Simulation summary

PBE gives a neutral Si-on-Ge antisite defect (next to 4 Ge) in cubic ordered Si0.375Ge0.625 (P-43m, No. 215) (supercell size: 32 atoms) an avg. 1NN radial relaxation around the defect (+ outward, − inward) of -0.044 Å and a maximum host-atom displacement of 0.044 Å.
r2SCAN gives the neutral Se vacancy in rhombohedral NaLaOSe (R3m, No. 160) (supercell size: 28 atoms, reference: pure elements) an energy of formation of 4.2 eV.
r2SCAN0 gives In3Al2As5 (Imm2) a computed band gap of 1.8 eV.
PBEsol predicts that Au2Cu2InSn3 (P3m1) has an atomic volume of 20 A^3/atom.
PBEsol gives a (11-20) slab of rhombohedral Hf2ZrCN (R3m, No. 160) (thickness t = 8.1 Å) a work function Φ of 3.4 eV.
PBE0 gives monoclinic AlInPAs (Pm, No. 6) a computed band gap of 2.6 eV.
PW91 predicts that a two-dimensional (2D) nanosheet of Hf2Pt2Se7S (remark: doubtful: it includes the strain energy of another functional's geometry) has an alloy formation energy referenced to the corresponding HfPtSe4 and HfPtS4 sheets of 5.180 meV atom⁻¹.
PBE predicts that monoclinic ordered Zr0.25Ti0.75N (C2/m, No. 12) (remark: doubtful: it includes the strain energy of another functional's geometry) has a ΔE_f of -1.9 eV/atom.
PBE+D3(BJ) gives Mo-site Ta in orthorhombic Nb2WMoS8 (Pmm2, No. 25) (1-in-4 replacement) (remark: doubtful) a DOS within ~0.4 eV of E_F of 0.459 states/eV per atom.
MACE-MPA-0 (machine-learned potential) gives CoRh3Ag2Cu2 (P1) an atomic volume of 14 A^3/atom.
PBE+D4 predicts that a neutral Te-on-Bi antisite defect (site 3 of 4) in trigonal Bi4Sb2Te5Se (P3m1, No. 156) (supercell size: 36 atoms, reference: pure elements) (remark: doubtful: it includes the strain energy of another functional's geometry) has an energy of formation of 1.3 eV.
PBEsol gives cubic ordered Al0.75Ga0.25As (P-43m, No. 215) a Voigt–Reuss–Hill shear modulus of 39.87 GPa, an E_Hill of 101.0 GPa, a ΔH_mix relative to AlAs (F-43m) and GaAs (F-43m) of 2.380 meV atom⁻¹, a Poisson's ratio from the Hill-averaged bulk and shear moduli of 0.267, a Vickers hardness H_V from an empirical formula of 6.021 GPa and a longitudinal sound velocity v_l (polycrystalline) of 5.549 km/s.
PBE+D3 gives a two-dimensional (2D) nanosheet of hexagonal InTe (P-6m2, No. 187) (1L) a conduction band minimum below the vacuum level of 3.8 eV.
LDA gives a (010) slab of orthorhombic Si2P2O (Cmc2_1, No. 36) (thickness t = 9.5 Å) a valence band maximum below the vacuum level of 5.2 eV.
r2SCAN predicts that a (11-20) slab of hexagonal WC (P6_3mc, No. 186) (thickness t = 9.4 Å) has a work function Φ of 4.5 eV. Experiment gives WC (P-6m2) a work function of 3.7 eV.
r2SCAN predicts that a (100) slab of orthorhombic V3B4 (Immm, No. 71) (thickness t = 7.4 Å) has a DOS within ~0.2 eV of E_F of 0.387 states/eV per atom.